DFT (r2SCAN) gives Ta2ZnAl (Amm2) a lattice constant a of 4.102 Å, a lattice constant b of 2.987 Å, a lattice constant c of 10.58 Å, a density of 11.64 g/cm³, a mean distance to the nearest neighbour of 2.622 Å and a mean distance from Zn to its 11 nearest neighbours of 2.788 Å.
Experiment gives NTa (hexagonal, P-62m) at ambient pressure a density of 14.1 g/cm³ (directly measured, not X-ray density). Experiment gives NTa (ε, hexagonal, P-62m) at ambient pressure a = 5.185, c = 2.908 Å (powder, Debye-Scherrer X-ray diffraction). DFT (r2SCAN) predicts that epsilon-NTa (#189) (at 6 gigapascals) has a lattice constant a of 5.169 Å, a lattice constant c of 2.894 Å, a density of 14.51 g/cm³, a mean distance to the nearest neighbour of 2.071 Å, a shortest distance from Ta to its first shell of neighbours of 2.032 Å and a longest distance from Ta to its first shell of neighbours of 2.151 Å.
DFT (r2SCAN) predicts that HRbS (#63) ((001) in-plane biaxial strain of -1%) has a lattice constant a of 4.913 Å, a lattice constant b of 7.134 Å, a lattice constant c of 8.779 Å, a density of 2.559 g/cm³, a mean distance to the nearest neighbour of 2.003 Å and a shortest distance from S to its first shell of neighbours of 1.347 Å.
DFT (r2SCAN) predicts that AgCuHgSnTe4 (I-4) (at 6 GPa) has a lattice constant a of 6.199 Å, a lattice constant c of 12.04 Å, a density of 7.188 g/cm³, a mean distance to the nearest neighbour of 2.571 Å, a shortest distance from Ag to its first shell of neighbours of 2.679 Å and a longest distance from Ag to its first shell of neighbours of 2.679 Å.
Measurements on RuSi (P213) find a = 4.703 Å (FeSi type) and a density of 8.3 g/cm³ (cubic, T^4). hybrid DFT (HSE06) gives B20 RuSi a lattice constant a of 4.684 Å, a density of 8.350 g/cm³, a mean distance to the nearest neighbour of 2.362 Å, a shortest distance from Ru to its first shell of neighbours of 2.362 Å and a longest distance from Ru to its first shell of neighbours of 2.869 Å.
DFT-PBEsol gives CrTi4 (#87) ((001) in-plane biaxial strain of +1.5%) a lattice constant a of 7.191 Å, a lattice constant c of 3.036 Å, a density of 5.150 g/cm³, a mean distance to the nearest neighbour of 2.553 Å, a shortest distance from Cr to its first shell of neighbours of 2.553 Å and a longest distance from Cr to its first shell of neighbours of 2.553 Å.
rVV10 gives ordered MoS0.25Te1.75 (#156) a lattice constant a of 3.549 Å, a lattice constant c of 27.99 Å, a density of 7.119 g/cm³ and a mean distance to the nearest neighbour of 2.715 Å.
DFT (r2SCAN) predicts that Al2CaGa2LiZn4 (#21) (remark: doubtful: the k-mesh, or the interpolation on it, may be too coarse) has a lattice constant a of 5.637 Å and a lattice constant c of 5.564 Å.
DFT (r2SCAN) predicts that ordered Mo0.5W0.5Ge2 (#65) (at 6 gigapascals) has a lattice constant a of 4.648 Å, a lattice constant b of 8.105 Å, a lattice constant c of 4.649 Å, a density of 10.81 g/cm³, a mean distance to the nearest neighbour of 2.647 Å and a shortest distance from Mo to its first shell of neighbours of 2.671 Å.
DFT (r2SCAN) predicts that PdNiIn2 (Fm-3m) has a lattice constant a of 6.399 Å, a density of 10.01 g/cm³ and a mean distance to the nearest neighbour of 2.771 Å.
DFT (r2SCAN) gives LaPd2Au2Ag (Imm2) a lattice constant a of 5.455 Å, a lattice constant b of 5.541 Å, a lattice constant c of 7.701 Å, a density of 12.18 g/cm³, a mean distance to the nearest neighbour of 2.870 Å and a mean distance from Au to its 6 nearest neighbours of 2.733 Å.
hybrid DFT (HSE06) predicts that AlNaSe2 (#15) ((001) in-plane biaxial strain of -0.8%) has a lattice constant a of 8.692 Å, a lattice constant b of 9.279 Å, a lattice constant c of 6.237 Å, a density of 3.408 g/cm³, a mean distance to the nearest neighbour of 2.537 Å and a shortest distance from Al to its first shell of neighbours of 2.398 Å.
DFT (r2SCAN) predicts that Sc2HfVO (P4/mmm) (remark: not the ground state; doubtful) has a lattice constant a of 4.314 Å and a lattice constant c of 4.560 Å.
HSE06+D3 predicts that H3ISi (#31) (at 4.5 gigapascals) has a lattice constant a of 6.381 Å, a lattice constant b of 5.666 Å, a lattice constant c of 4.046 Å, a density of 3.588 g/cm³, a mean distance to the nearest neighbour of 1.661 Å and a shortest distance from H to its first shell of neighbours of 1.470 Å.
DFT (r2SCAN) predicts that Li2ThSnSe4 (P2/m) (-1% biaxial strain in the (001) plane) has a lattice constant a of 6.800 Å, a lattice constant b of 4.180 Å, a lattice constant c of 7.397 Å, a density of 5.713 g/cm³, a mean distance to the nearest neighbour of 2.875 Å and a shortest distance from Li to its first shell of neighbours of 2.838 Å.
DFT (r2SCAN) predicts that AlBN2 (#156) has a lattice constant a of 2.857 Å, a lattice constant c of 4.648 Å, a density of 3.325 g/cm³, a mean distance to the nearest neighbour of 1.642 Å, a shortest distance from Al to its first shell of neighbours of 1.796 Å and a longest distance from Al to its first shell of neighbours of 1.883 Å.